According to PET-MAD corrected by r2SCAN, by classical dynamics at 300 K, Y₂Pt₅Ga₄ in P3̄m1 (temperature: 1200) has a linear thermal expansion at 300 K in dynamics under a potential corrected by DFT of 11.7 10⁻⁶/K.